Compound & Symmetry & Theory & Result & lab value \\
\hline
Cd2Hg3ZnTe6 & Cm & DFT-LDA & Voigt–Reuss–Hill shear modulus 15.80 GPa; VRH Young's modulus 42.65 GPa; νH 0.350; polycrystalline longitudinal elastic wave velocity vl 3.102 km/s; transverse acoustic velocity vT in polycrystalline form 1.490 km/s; θD from the mean sound velocity 156.7 K & - \\
L12 Pd3Au & Pm-3m & r2SCAN meta-GGA & Voigt–Reuss–Hill shear modulus 48.28 GPa; VRH Young's modulus 132.8 GPa; νH 0.376; polycrystalline longitudinal elastic wave velocity vl 4.202 km/s; transverse acoustic velocity vT in polycrystalline form 1.874 km/s; θD from the mean sound velocity 252.0 K & - \\
HfTi2N3 & R32 & SevenNet-0 (machine-learned potential) & Voigt–Reuss–Hill shear modulus 122.0 GPa; VRH Young's modulus 319.3 GPa; maximum phonon frequency at Γ (simulation cell) 537.1 cm^-1; ΔE_mix vs. P-6m2 TiN and P-6m2 HfN -14.73 meV atom⁻¹; νH 0.308; polycrystalline longitudinal elastic wave velocity vl 7.298 km/s & - \\
PbGeSi & Cm & MACE-MPA-0 (machine-learned potential) & Voigt–Reuss–Hill shear modulus 16.06 GPa; VRH Young's modulus 43.19 GPa; maximum phonon frequency at Γ (simulation cell) 346.7 cm^-1; νH 0.345; polycrystalline longitudinal elastic wave velocity vl 3.314 km/s; transverse acoustic velocity vT in polycrystalline form 1.614 km/s & - \\
LaNiAlSb & Pmn21 & SevenNet-l3i5 (machine-learned potential) & Voigt–Reuss–Hill shear modulus 27.21 GPa; VRH Young's modulus 71.70 GPa; νH 0.317; polycrystalline longitudinal elastic wave velocity vl 3.985 km/s; transverse acoustic velocity vT in polycrystalline form 2.062 km/s; θD from the mean sound velocity 243.6 K & - \\
HfZrN2 & Pmmn & PET-OMat-S (machine-learned potential) & Voigt–Reuss–Hill shear modulus 140.6 GPa; VRH Young's modulus 352.0 GPa; νH 0.252; polycrystalline longitudinal elastic wave velocity vl 6.402 km/s; transverse acoustic velocity vT in polycrystalline form 3.685 km/s; θD from the mean sound velocity 533.0 K & - \\
MgCdZn4O6 & P3m1 & SevenNet-0 (machine-learned potential) & Voigt–Reuss–Hill shear modulus 33.03 GPa; VRH Young's modulus 90.63 GPa; C11 173.6 GPa; C12 89.46 GPa; C13 82.09 GPa; C33 209.3 GPa & - \\
cubic BaSnO3 & Pm-3m & DFT (PBEsol) & Voigt–Reuss–Hill shear modulus 97.06 GPa; VRH Young's modulus 239.3 GPa; C11 281.8 GPa; C12 83.11 GPa; C44 95.55 GPa; νH 0.233 & shear modulus = 99.9 GPa (cubic, ceramic, 298 K, about 95% dense), Young's modulus = 244 GPa (cubic, ceramic, 298 K, about 95% dense), Poisson's ratio = 0.22 (cubic, ceramic, 298 K, about 95% dense, derived from measured E and G) \\
Zn6SeSTe4 & C222 & Stillinger-Weber (force field) & Voigt–Reuss–Hill shear modulus 28.15 GPa; VRH Young's modulus 74.63 GPa; maximum phonon frequency at Γ (simulation cell) 402.4 cm^-1; ΔE_mix vs. I-4m2 Zn3STe2 and I-4m2 Zn3SeTe2 0.085 meV atom⁻¹; νH 0.326; polycrystalline longitudinal elastic wave velocity vl 4.492 km/s & - \\
VMoW2O10 & Cm & MACE-MPA-0 (machine-learned potential) & Voigt–Reuss–Hill shear modulus 61.42 GPa; VRH Young's modulus 162.6 GPa; maximum phonon frequency at Γ (simulation cell) 894.4 cm^-1; ΔE_mix vs. Amm2 MoWO5 and Amm2 VWO5 -19.75 meV atom⁻¹ & - \\
ordered InSb0.25As0.75 & P-43m & PET-OMat-S (machine-learned potential) & Voigt–Reuss–Hill shear modulus 23.02 GPa; VRH Young's modulus 59.02 GPa; ΔE_mix vs. F-43m InAs and F-43m InSb 13.87 meV atom⁻¹; νH 0.282; Vickers hardness (empirical model) 3.476 GPa; polycrystalline longitudinal elastic wave velocity vl 3.769 km/s & - \\
CuAu-ordered In0.5Ga0.5P & - & PET-MAD-S 1.6+D3(BJ) (machine-learned potential) & Voigt–Reuss–Hill shear modulus 39.41 GPa; VRH Young's modulus 100.5 GPa; ΔE_mix vs. F-43m InP and F-43m GaP 26.23 meV atom⁻¹; νH 0.274; polycrystalline longitudinal elastic wave velocity vl 5.285 km/s; transverse acoustic velocity vT in polycrystalline form 2.946 km/s & - \\
CaSbAsO6 & P312 & MACE-MPA-0+D3(BJ) (machine-learned potential) & Voigt–Reuss–Hill shear modulus 61.94 GPa; VRH Young's modulus 158.4 GPa; maximum phonon frequency at Γ (simulation cell) 681.3 cm^-1; ΔE_mix vs. P-31m CaSb2O6 and P-31m CaAs2O6 15.30 meV atom⁻¹; νH 0.279; polycrystalline longitudinal elastic wave velocity vl 6.436 km/s & - \\
Ge4ZrNbTi2O16 & I222 & MACE-MPA-0 (machine-learned potential) & Voigt–Reuss–Hill shear modulus 55.20 GPa; VRH Young's modulus 148.5 GPa; maximum phonon frequency at Γ (simulation cell) 774.9 cm^-1; ΔE_mix vs. C222 Ge2ZrTiO8 and C222 Ge2NbTiO8 -18.60 meV atom⁻¹; νH 0.345; polycrystalline longitudinal elastic wave velocity vl 7.054 km/s & - \\
Zn3CdS4 & P-43m & PET-OMAD-S+D3(BJ) (machine-learned potential) & Voigt–Reuss–Hill shear modulus 27.75 GPa; VRH Young's modulus 74.30 GPa; ΔE_mix vs. F-43m ZnS and F-43m CdS 13.56 meV atom⁻¹; νH 0.339; polycrystalline longitudinal elastic wave velocity vl 5.002 km/s; transverse acoustic velocity vT in polycrystalline form 2.470 km/s & - \\
ordered In0.125Ga0.5Al0.375Sb0.125As0.875 & Pm & PET-OMat-S (machine-learned potential) & Voigt–Reuss–Hill shear modulus 34.32 GPa; VRH Young's modulus 85.86 GPa; maximum phonon frequency at Γ (simulation cell) 352.9 cm^-1; ΔE_mix vs. Pm InGa4Al3As8 and Pm InGa4Al3Sb8 19.19 meV atom⁻¹ & - \\